Simulation summary

## alpha-Li2MnSnS4
HSE06 results
calculated direct band gap: 3.16 eV
calculated band gap in the presence of spin-orbit coupling: 3.16 eV

## triclinic Mg3FeCr8O16 (P1, No. 1)
r2SCAN+U shifted to the HSE06 gap results
photon energy hν at the 1 per micron onset of direct absorption: 3.27 eV
calculated absorption edge offset above Eg: 0.03 eV
photon energy hν at the 10 per micron onset of direct absorption: 4.55 eV
α_dir(589 nm): 0.00 per μm
photovoltaic efficiency limit of a 0.5 μm film from direct optical transitions: 2.3 %

## monoclinic ZrMo5 (C2/m, No. 12)
r2SCAN results
average net Bader charge per Zr atom: 1.14 e
average net Bader charge per Mo atom: -0.23 e

## triclinic NaNpO2(AsO4) (P-1, No. 2)
r2SCAN+U results
V/N: 16 Å3/atom

## SrNi5P2 (Immm)
r2SCAN results
lightness in the CIE L*a*b* color space: 77
CIE a*: 0.00
CIE b*: 5
chroma C*: 5

## rhombohedral CdClF (R-3m, No. 166)
r2SCAN+rVV10 results
effective mass of electrons in the (001) plane: 0.41 mₑ
me*[001]: 0.43 mₑ

## C3H6N8O3 (P21/c)
r2SCAN+rVV10 results
formation energy: 0.0 eV atom⁻¹

## Hf2Ni2Ga (Cmmm)
r2SCAN results
plasma frequency ωp: 4.66 eV
√⟨v_F²⟩: 4.71 ×10⁵ m/s
figure of merit ρ0λ: 11.3 ×10⁻¹⁶ Ω m²
lowest Drude plasma frequency: 3.22 eV
maximum Drude plasma frequency: 5.93 eV
figure of merit ρλ along the optimal transport axis: 7.37 ×10⁻¹⁶ Ω m²

## monoclinic La2Ir2Al (C2/c, No. 15), Mössbauer hyperfine parameters of 193Ir
r2SCAN results
δ(Ir) relative to metallic Ir: 1.61 mm/s

## orthorhombic YMg4Zn2 (Cmmm, No. 65)
r2SCAN results
calculated band gap: 0.0 eV

## TiAl12 (Im-3)
r2SCAN results
formation energy: -0.1 eV atom⁻¹

## SrNiRu2O8 (C2/m)
HSE06 results
calculated band gap: 2.1 eV

## tetragonal BaMg2Sn2 (P4/nmm, No. 129)
r2SCAN results
Fermi-level density of states g(EF) in the presence of SOC: 0.17 per eV per atom

## tetragonal Ag2HgCl4 (I-42m, No. 121)
r2SCAN+rVV10 results
formation energy relative to the convex hull: 87 meV/atom
cohesive energy of the solid: 2.42 eV atom⁻¹
D_calc: 5.04 g/cm^3
E_form (SOC): -0.656 eV atom⁻¹

## YAgZnGa2 (I-4m2)
r2SCAN results
elastic constant C11: 143 GPa
elastic constant C12: 45.1 GPa
elastic constant C13: 72.8 GPa
elastic constant C33: 138 GPa
elastic constant C44: 47.7 GPa
elastic constant C66: 41.3 GPa

## tetragonal La2Rh4GeP3 (P-4m2, No. 115)
r2SCAN results
V/N: 17 Å3/atom

## orthorhombic BeGeCl4 (Cmcm, No. 63)
r2SCAN+rVV10 shifted to the HSE06 gap results
n∞: 1.92
high-frequency dielectric constant: 3.67
refractive index at 589 nm: 1.97
birefringence Δn at long wavelengths: 0.123
birefringence value (Δn) at λ = 589 nm: 0.150
constringence: 24

## triclinic C12H10CuIN6 (P-1, No. 2)
r2SCAN+rVV10 results
Cu 3d orbital occupancy per atom: 9.8
normalized first moment of the occupied Cu 3d projected density of states about the VBM: -1.03 eV
C 2p orbital occupancy per atom: 2.5
normalized first moment of the occupied C 2p projected density of states about the VBM: -6.29 eV
N 2p orbital occupancy per atom: 3.3
normalized first moment of the occupied N 2p projected density of states about the VBM: -5.97 eV

## monoclinic Sr3RhSn3 (C2/m, No. 12)
r2SCAN results
plasma frequency ωp: 2.48 eV
√⟨v_F²⟩: 3.61 ×10⁵ m/s
figure of merit ρ0λ: 33.3 ×10⁻¹⁶ Ω m²
lowest Drude plasma frequency: 1.29 eV
maximum Drude plasma frequency: 3.67 eV
figure of merit ρλ along the optimal transport axis: 15.3 ×10⁻¹⁶ Ω m²

## hexagonal NaCeSn (P6_3/mmc, No. 194)
r2SCAN results
density of states at the Fermi energy: 0.13 per eV per atom

## trigonal CsRb2Cl3 (P-3m1, No. 164)
r2SCAN+rVV10 results
average net Bader charge per Cs atom: 0.85 e
average net Bader charge per Rb atom: 0.85 e
average net Bader charge per Cl atom: -0.85 e

## tetragonal NiZr2N2 (I4/mmm, No. 139)
r2SCAN results
elastic constant C11: 418 GPa
elastic constant C12: 173 GPa
elastic constant C13: 134 GPa
elastic constant C33: 446 GPa
elastic constant C44: 114 GPa
elastic constant C66: 203 GPa

## orthorhombic Ag5BiSe4 (Immm, No. 71)
r2SCAN results
Pugh ratio (K/G): 4.62
compressional wave velocity: 3.21 km s⁻¹
transverse wave speed cT: 1.32 km s⁻¹
average elastic wave velocity vm: 1.49 km s⁻¹
Debye temperature: 153 K
minimum lattice thermal conductivity κ_min: 0.39 W m-1 K-1

## orthorhombic HfRh6In5 (Cmmm, No. 65)
r2SCAN results
real dielectric function ε1(633 nm): 5.3
ε2 at 633 nm: 18